First-principles data

fluorinated (-111) surface of monoclinic HfO2 with 18.3 F atoms per nm², reaction Hf* + 4 F* + 3 HNMe2(g) → Hf vacancy + HfF(NMe2)3(g) + 3 HF(g) at a top Hf atom (originally bonded to 6 F; already out on the surface, 6.3 Å from its lattice site), reconstructed surface, 1.31 nm² cell / rev-vdW-DF2//r2SCAN+rVV10 (remark: r2SCAN+rVV10 missed its lab check on which materials etch; the last uptake includes an O atom's return to its site; the surface has many rebuilt forms, and lower ones may exist; the surface is metastable, as it has a lower form) / overall reaction energy per atom removed 5.32 eV